DFT results

When the reaction 1/2 O2(g) → O(surface) on Ge(111) surface with each top-layer Ge bonded to one H, after 2.4 O/nm² are adsorbed (lateral cell area of 1.25 nm²) is calculated with RPBE//r2SCAN+rVV10 (remark: r2SCAN+rVV10 missed its lab check on metals), the mean reaction energy (from zero up to this coverage) is -2.31 eV and the mean reaction energy (from 1.6 per nm² up to this coverage) is -2.35 eV. When the reaction H(g) → H(surface) on 4H-SiC(0001), with one H on each top Si atom, after adsorbing 12.2 H per nm² (0.98 nm² cell) is calculated with r2SCAN+rVV10 (remark: this method missed its lab check on metals; a rebuilt layer, which a real surface needn't reach; on the hexagonally stacked one of this polytype's two terraces), the mean reaction energy (from zero up to this coverage) is -2.15 eV. When the reaction N(surface) + 3/2 F2(g) → 3 F(surface) + 1/2 N2(g) on F/H-terminated GaN(10-10) (F on every top Ga, H on every top N) in which 4.1 N nm⁻² have each been exchanged for 3 F (lateral cell area of 0.99 nm²) is calculated with RPBE//r2SCAN+rVV10 (remark: not checked against measurements), the mean reaction energy (from zero up to this coverage) is -8.03 eV. We ran RPBE//r2SCAN+rVV10 on the reaction 1/2 S2(g) → S(surface) on clean Rh(100) surface after uptake of 3.5 S atoms/nm² (lateral cell area of 1.15 nm²) (remark: r2SCAN+rVV10 missed its lab check) and found that its mean reaction energy (from zero up to this coverage) is -3.10 eV and its mean reaction energy (from 0.9 per nm² up to this coverage) is -3.10 eV.